α-cristobalite SiO₂(101) with a single-silanol density of 4.9 nm⁻², band of the O-H stretch of weakly hydrogen-bonded OH bonded to Hf and Si (one mode per cell) at the reacting site after the step Hf-O-H* + TiCl4 → Hf-O-TiCl3* + HCl (earlier: HfCl4 binds at O-H and loses Cl as HCl, then H2O replaces the grafted group's Cl with OH, releasing HCl (three times)), 1.6 nm² surface cell / r²SCAN+rVV10 (remark: such values missed their lab check in r2SCAN+rVV10; the product may have lower forms) / harmonic frequency 3536 cm^-1 / harmonic band position after H → D exchange 2576 cm^-1